Simulation summary

crystal & space group & case & functional & mean electron effective mass [m_e] \\
\hline
ordered Hg$_{0.2}$Mg$_{0.8}$Se$_{0.4}$Te$_{0.6}$ & R3m & uniaxially strained by -1.6% along [11-20] & DFT (r2SCAN) & 0.15 \\